Within r2SCAN+rVV10 with HSE06 band edges, P-4m2 Si3Ge(112) [diamond structure (110)] on Fm-3m CdF2(110) is found to have a valence band offset of Si3Ge with respect to CdF2 of 5.10 eV and a conduction band offset of Si3Ge with respect to CdF2 of 0.702 eV.
cubic LiCl (100) on a monoclinic InNbO4 (010) substrate was studied in r2SCAN+rVV10 with HSE06 band edges, where its valence band offset of LiCl with respect to InNbO4 equals 0.0232 eV and its conduction band offset of LiCl with respect to InNbO4 equals 3.05 eV.